DFT results

crystal	theory	minimum adsorbate–surface Ti–N distance [Å]	minimum Ti-Ti bond length between adsorbate and surface [Å]	minimum adsorbate–surface Cl–Ti distance [Å]	largest Ti-C bond length inside the adsorbate [Å]	longest carbon-carbon bond length in the adsorbate [Å]	Ti–Cl bond length in the adsorbate [Å]
TiCpCl2 adsorbed on N/Ti-terminated TiN(100)	rev-vdW-DF2	2.05	3.00	2.49	2.40	1.44	2.37